DFT results

InSiS₃ (space group #12) | r2SCAN+rVV10 | electron mass within layers: 0.33 m_e | electron density of states mass: 1.2 m_e | effective density of conduction states at 300 K: 3.3e+19 per cm³ | distance to the next conduction band: 0.13 eV | hole mass: 2.1 m_e | hole mass within layers: 1.9 m_e
VSe₂Br₂ (space group #2) | r2SCAN+rVV10 | electron mass within layers: 5.2 m_e | electron density of states mass: 8.2 m_e | effective density of conduction states at 300 K: 5.9e+20 per cm³ | distance to the next conduction band of its spin: 0.04 eV | hole mass: 1.8 m_e | hole mass within layers: 1.6 m_e
SbSe₂ (space group #12) | r2SCAN+rVV10 | electron mass within layers: 0.31 m_e | electron density of states mass: 0.51 m_e | effective density of conduction states at 300 K: 9e+18 per cm³ | distance to the next conduction band: 0.53 eV | hole mass: 0.48 m_e | hole mass within layers: 0.35 m_e
Ba3Hf2S7 (space group Cmmm) | r2SCAN+rVV10 | electron mass within layers: 0.19 m_e | electron density of states mass: 0.69 m_e | effective density of conduction states at 300 K: 1.4e+19 per cm³ | distance to the next conduction band: 0.06 eV | hole mass: 1.7 m_e | hole mass within layers: 1.8 m_e
RhOF (space group #59) | r2SCAN+rVV10 | electron mass within layers: 0.30 m_e | electron density of states mass: 1.7 m_e | effective density of conduction states at 300 K: 5.6e+19 per cm³ | distance to the next conduction band: 0.44 eV | hole mass: 0.43 m_e | hole mass within layers: 0.30 m_e
NH₄V₃O₇ (space group #2) | r2SCAN+U+rVV10 | electron mass within layers: 4.9 m_e | electron density of states mass: 8.6 m_e | effective density of conduction states at 300 K: 6.3e+20 per cm³ | distance to the next conduction band of its spin: 0.00 eV | distance to the conduction bottom of the other spin: 0.26 eV | hole mass: 6.3 m_e
C₆H₃Ag₂ClO₄S (space group #14) | r2SCAN+rVV10 | electron mass within layers: 1.0 m_e | electron density of states mass: 2.2 m_e | effective density of conduction states at 300 K: 8.3e+19 per cm³ | distance to the next conduction band: 0.31 eV | hole mass: 8.9 m_e | hole mass within layers: 12 m_e
C₅H₇N₂O₃PZn (space group #14) | r2SCAN+rVV10 | electron mass within layers: 3.1 m_e | electron density of states mass: 5.0 m_e | effective density of conduction states at 300 K: 2.8e+20 per cm³ | distance to the next conduction band: 0.03 eV | hole mass: 5.2 m_e | hole mass within layers: 6.1 m_e